Calculated properties

Formula  System  Functional  Remark  Result
C2H2_ad → 2 CH_ad on Rh(211)  -  optB88-vdW//rev-vdW-DF2  the same calculation in rev-vdW-DF2 missed its lab check; a much lower path may exist  activation barrier from the adsorbed reactant 1.21 eV; energy of the transition state relative to the gas-phase reactant -1.77 eV
reaction Ru(EtCp)2* → Ru(EtCp)* + (EtCp)* on Ru(10-15)  -  rev-vdW-DF2  this method missed its lab check  activation barrier from the adsorbed reactant 0.05 eV; energy of the transition state relative to the gas-phase reactant -3.02 eV
CH2C_ad → CH2_ad + C_ad step on the Al-terminated γ-TiAl(110) slab  -  RPBE//rev-vdW-DF2  -  activation barrier from the adsorbed reactant 1.46 eV
surface reaction Al(CH3)3(ads) → Al(CH3)2(ads) + CH3(ads) on Mo(110) at an initial CH3 coverage of 7.1 nm⁻²  surface cell area 1.12 nm²  r2SCAN+rVV10//rev-vdW-DF2  the same calculation in rev-vdW-DF2 missed its lab check on clean surfaces' barriers; the layer rearranges into a higher form than its reference, and a lower one may exist; getting through the layer probably has a higher barrier  activation barrier from the adsorbed reactant 0.58 eV; energy of the transition state relative to the gas-phase reactant -0.07 eV
surface decomposition of SiBrCl2* to SiBrCl* + Cl* on the Si termination of TaSi2(10-12)  -  rev-vdW-DF2  this method missed its lab check  activation barrier from the adsorbed reactant 0.13 eV
AlH–N(CH3)2 bond cleavage in adsorbed AlH(N(CH3)2), leaving AlH* and N(CH3)2*, on the Al/Ni-terminated (110) surface of NiAl  -  rev-vdW-DF2  this method missed its lab check  activation barrier from the adsorbed reactant 1.01 eV
SiClN(CH3)2* dissociation to SiN(CH3)2* + Cl* on the CoSi(100) surface exposing both Co and Si  -  optB88-vdW//rev-vdW-DF2  the same calculation in rev-vdW-DF2 missed its lab check; the saddle has no imaginary mode on a rigid slab; an earlier saddle may be higher  activation barrier from the adsorbed reactant 0.42 eV
dissociation of adsorbed CH3CH(CH2)OH into adsorbed CH2CH(CH2)OH and H on Ir(111)  -  optB88-vdW//rev-vdW-DF2  the same calculation in rev-vdW-DF2 missed its lab check  activation barrier from the adsorbed reactant 0.69 eV
formation of Al(N(CH3)2)2* and Me-amd* from Al(N(CH3)2)2(Me-amd)* on an Al3Sc(111) slab terminated by aluminum and scandium  Me-amd: N,N'-dimethylacetamidinate  RPBE//rev-vdW-DF2  -  activation barrier from the adsorbed reactant 0.58 eV; energy of the transition state relative to the gas-phase reactant 0.65 eV
elementary step *CH3CH2CH3 → *CH3CHCH3 + *H on the Si/Ti-terminated (131) facet of TiSi2 (C54 structure, a < b < c)  -  r2SCAN+rVV10//rev-vdW-DF2  the same calculation in rev-vdW-DF2 missed its lab check  activation barrier from the adsorbed reactant 0.95 eV; energy of the transition state relative to the gas-phase reactant 0.20 eV
N(CH3)3 transfer from adsorbed AlH2(N(CH3)3) to the Al-terminated Al3Ti(110) surface (leaving adsorbed AlH2)  -  r2SCAN+rVV10//rev-vdW-DF2  the same calculation in rev-vdW-DF2 missed its lab check  activation barrier from the adsorbed reactant 0.73 eV
MoSi2(10-11) surface reaction CH2CHCHC* → CHCHCHC* + H* (hexagonal crystal structure, Si-terminated slab)  -  r2SCAN+rVV10//rev-vdW-DF2  the same calculation in rev-vdW-DF2 missed its lab check; the barrier may be too low, as DFT didn't follow the whole path  activation barrier from the adsorbed reactant 0.95 eV
dissociation of adsorbed CH3CH2O into adsorbed CH3CHO and H on W(110)  -  optB88-vdW//rev-vdW-DF2  the same calculation in rev-vdW-DF2 missed its lab check  activation barrier from the adsorbed reactant 0.92 eV